| crystal | symmetry | case | theory | result |
|---|---|---|---|---|
| AuTi₆Sb | Pm-3 | (100) facet | r2SCAN | surface energy 1.78 J/m2 |
| InBi₃S₆ | P2₁/m | - | HSE06+D3 | volume 22.9 Å³/atom |
| ordered Mg₀.₅Cd₀.₅Te₀.₅S₀.₅ | R3m | - | r2SCAN+rVV10 | bulk modulus 47 GPa |
| defect chalcopyrite In₂HgTe₄ | I-4 | Be_{In} | r2SCAN+rVV10, against HSE06's band edges | defect's donor level, below the conduction-band bottom 1.19 eV; defect's acceptor level, above the valence-band top 0.12 eV; defect's deepest level, from the nearer band edge 0.12 eV |